First-principles data

When a neutral tellurium vacancy (site 3 of 7) in Ge2Sb4STe7 in Cm (42-atom simulation cell) is calculated with DFT (LDA), the theoretical ε(lowest unoccupied) − ε(highest occupied) is 0.000 eV.
When a 2D slab of PtSe2Br2 in C2/m (2-layer stack) is calculated with HSE06+D3, the theoretical lowest direct bandgap is 1.536 eV.
When SrAg5Se4 in Immm is calculated with DFT-r2SCAN, the atomic volume is 24 A^3/atom.
We ran HSE06+D3 on a sheet of CuAsF5 in C2/c (1 layer) (remark: not the ground state) and found that its cleavage energy Ecl is 0.2 J m-2.
We ran DFT-r2SCAN on a neutral Y vacancy (3-fold site) in Y10Ga3As3 in P-62m (32-atom cell) and found that its mean outward displacement of first-shell atoms from the defect site is 0.170 Å and its max. displacement of host atoms is 0.194 Å.
We ran DFT-HSE06 on a (11-20)-oriented slab of ScMoC2 (about 8 Å thick, orientation given in the ordered crystal's axes, with yttrium in place of the outermost scandium) and found that its net spin moment is 0.1 μ_B/atom.
We ran DFT-r2SCAN on a neutral silicon vacancy (site 1 of 2) in W3MoSi2C6 in P3m1 (48-atom simulation cell) and found that its mean outward displacement of first-shell atoms from the defect site is 0.232 Å and its max. displacement of host atoms is 0.254 Å.
When a (110)-oriented slab of Pt3Ag7 (thickness ≈ 9 Å, indexed as {111} in the underlying cubic cell, Hg substituted for the outermost Ag) is calculated with DFT-HSE06, the vacuum work function is 4.6 eV.